1. Si(100)-(2×1), with one H on each dimer atom, reaction Si-H* + Ta(OEt)5 → Si-Ta(OEt)4* + EtOH (ligand exchange on a hydrogen-ended surface), 1.18 nm² cell: HSE06-D3(BJ)//r2SCAN+rVV10 with a ωB97M-V cluster correction (remark: not checked against measurements) overall barrier E_b (biggest climb from any state to a downstream state, up to and including desorption) 1.22 eV
2. pristine amorphous HfO2 surface, etch step *Hf + *OH + HCl(g) → *Hf-Cl + H2O(g) (HCl turning OH into H2O; once the site has reacted with 1 HCl), lateral cell area of 1.19 nm²: HSE06-D3(BJ)//r2SCAN+rVV10 (remark: not checked against measurements; a barrierless path may exist; a higher saddle may lie on the way; one patch of a glass that a learned potential made) largest cumulative energy rise from any state to a later one on the reaction and desorption pathway 0.55 eV
3. amorphous Al2O3 with 7.2 × 10¹⁴ F atoms/cm², etch step *AlF2 + *O + HF(g) + H2O(g) → *AlF2-F + *O-H + H2O(g), where F is shared with Al (HF splitting its H-F bond over AlF2 and O, with H2O as the proton's relay), one Al at the site, starting with bonds of 1.65 and 1.72 Å to F and of 1.79 and 1.82 Å to O, simulation cell of 1.11 nm²: rev-vdW-DF2//r2SCAN+rVV10 (remark: not checked against measurements; a better way to the gas may need less; a higher saddle may lie on the way; one patch of a glass that a learned potential made; one site of one small amorphous model; other bonds change too; the barrier may be largely the molecule's release from another site; the molecule first splits at other atoms; the saddle covers only a later part of the step; the surface is metastable, as it has a lower form) max(E_later − E_earlier) over all pairs of states on the reaction pathway, desorption included 1.51 eV
4. single-silanol-terminated (101) surface of α-cristobalite SiO2 with a hydroxyl density of 4.9 nm⁻², etch step (*O)2SiF2 + HCl(g) + NH3(g) → (*O)SiClF2 + *OH + NH3(g) (HCl breaking the Si-O back bond, with NH3 as the proton's relay; once the site has reacted with 1 HF), periodic slab with a lateral area of 1.63 nm²: HSE06-D3(BJ)//r2SCAN+rVV10 with a ωB97M-V cluster correction (remark: r2SCAN+rVV10 missed its lab check on barriers; a better way to the gas may need less; a higher saddle may lie on the way; a proton is already shared or passed in the adsorbed state; the saddle covers only a later part of the step) max(E_later − E_earlier) over all pairs of states on the reaction pathway, desorption included 2.05 eV
5. O diffusing outward at the Pt(111) surface, surface coverage of 10.6 O atoms per nm², 5 per supercell, most weakly adsorbed atom going from its most favorable site no deeper than 2.15 Å to its most favorable surface site, the rest left on the surface: BEEF-vdW on rescaled rev-vdW-DF2 geometries (remark: not checked against measurements; the layer reconstructs the surface, and other reconstructions may be lower) E_a (overall, without ZPE) 0.87 eV
6. P in-diffusion at Si-terminated C54 TiSi2(111), axes chosen so that a < b < c, 1.5 phosphorus atoms per square nanometre, from its most stable site on the surface to its most stable site down to 2.15 Å below: BEEF-vdW on rescaled rev-vdW-DF2 geometries (remark: not checked against measurements; the clean surface is partly reconstructed; the saddle leads to a state with a displaced host atom) E_a (overall, without ZPE) 2.95 eV